Computed values

When the pre-reactive complex for the oxidative addition reaction Ru(C6H6) + H2O → RuH(C6H6)(OH) in the gas phase (spin multiplicity 3) is calculated with PBE0-D3(BJ)//ωB97X-D3(BJ) (ωB97X-V for some structures) (remark: not checked against measurements), the enthalpy change from the free reactants at 298 K is -47.0 kJ mol⁻¹.
We ran ωB97M-V//ωB97X-D3(BJ) on the gas-phase dissociation InF3(thf)⁺ (rearranged) → InF2(thf)⁺ + F (thf: tetrahydrofuran) (remark: not checked against measurements) and found that its ΔE_diss(0 K) is 2.31 eV.